Computed values

RPBE run on Nb migration along the Ti-terminated Ir(111)/TiN(111) coincidence interface, surface cell ratio 16:13, misorientation 13.9°, ε1 = 0.8% and ε2 = 0.8% in TiN (remark: the same calculation in r2SCAN missed its lab check; an idealized interface) finished: energy of substitutional Nb above the most favourable Nb configuration there = 0.00 eV